Simulation summary

Task: estimate the r2SCAN+U result for GaMn2O4 in P4122.
Answer: maximum spin moment within an atomic sphere 4.01 μB and energy of the most stable non-altermagnetic spin configuration with respect to the most stable altermagnetic one -2.3 meV per magnetic atom

Task: estimate the r2SCAN+rVV10 result for AsNi2Se2 in P63/mmc.
Answer: unscreened Drude plasma energy 3.39 eV, lowest bare plasma energy over all polarisations 2.85 eV, lowest plasmon energy ħω_pl 20.77 eV, fraction of incident sunlight absorbed by an opaque specimen 41 %, daylight transmission at 10 nm thickness 18 % and hyperbolic bandwidth 0.00 eV